With LAK on r2SCAN geometries, we obtain for a Zn atom (neighbours O at 1.90 and 1.96 Å; H at 1.55 Å; nearest metal Zn at 2.98 Å; 1.55 Å from the defect) at an O vacancy holding two H (charge 0; as two H on metals; the missing O was bonded to 3 In and 1 Ga; nearest metals Ga at 1.9 Å, In at 2.3 Å, In at 2.4 Å, In at 2.8 Å and In at 3.6 Å) in amorphous InGaZnO4 of low density (5.53 g/cm³) (remark: such values missed their lab check; a learned potential made the glass; includes a lasting rearrangement of the glass) a ⁶⁷Zn NMR quadrupolar coupling parameter C_Q of 47.2 MHz and an EFG asymmetry parameter η of 0.74.